Calculated properties

[MACE-MPA-0+D3(BJ) (machine-learned potential)] SnSiO4 [P63]: mean atomic volume = 19 Å3/atom
[PET-OMAD-S (machine-learned potential)] cubic LiHfCu4 [F-43m, no. 216]: wavenumber of the lowest-lying optical phonon at the Brillouin zone centre (negative if imaginary) = 104.8 cm-1
[LDA] monoclinic MgBe2Te3 [Cc, no. 9]: calculated energy band gap = 2.0 eV
[HSE06] cubic CdZrIrNi [F-43m, no. 216]: mean atomic volume = 16 Å3/atom